Calculated properties

## cubic tungsten (space group Im$\bar{3}$m), foreign Mo atom on the (110) crystal face, Mo atom adsorbed at the step, Mo–Mo spacing 8.2 Å along it, steps running along [1$\bar{1}$1] between 11.6 Å terraces on non-reconstructed vicinal (5 4 $\bar{1}$)
GGA-PBEsol results
remark: converged only to about 0.04 eV
change in the work function from the clean surface's: -0.17 eV

## cubic copper (space group Fm$\bar{3}$m), foreign Sb atom on the (111) crystal face, stepped (557) surface, no reconstruction, close-packed A steps separated by 12.4 Å terraces, one step-edge Cu replaced by Sb every 7.6 Å along the edge
GGA-PBEsol results
remark: converged only to about 0.04 eV
change in the work function from the clean surface's: 0.04 eV